KSrNb2O6 (P4/mmm, no. 123) by HSE06 -> softest optical mode frequency at q = 0 (negative if unstable) 104.0 cm⁻¹
In2GaP3 (R3, no. 146) by PET-OMat-S (machine-learned potential) -> mean atomic volume 24.5 Å3/atom
VIrGe (F-43m, no. 216) by PET-OMat-S (machine-learned potential) -> G_VRH 55.06 GPa, Young's modulus (Voigt–Reuss–Hill average) 150.8 GPa, c11 244.0 GPa, c12 166.5 GPa, c44 69.72 GPa, νH 0.369
AgCuIn (I4mm), -3% biaxial strain in the (100) plane by PET-MAD-S 1.6 (machine-learned potential) -> mean atomic volume 16.7 Å3/atom